Calculated properties

| compound | symmetry | case | method | remark | enthalpy relative to the R-3m structure [meV/atom] |
|---|---|---|---|---|---|
| Mg3ZnS4 | Pm-3m | at 6 GPa | AM05 | doubtful: it includes the strain energy of another functional's geometry | 1.01 |